First-principles data

Formula  Symmetry  Case  Theory  Remark  Highest optical phonon frequency at Γ [cm⁻¹]
CuIn<sub>3</sub>P<sub>2</sub>Te<sub>2</sub>  P-4m2, No. 115  -  PET-MAD-S 1.6+D3(BJ) (machine-learned potential)  without LO-TO splitting  310
half-Heusler YNiBi  -  -2% equibiaxial strain in (001)  DFT-PBEsol  without LO-TO splitting  199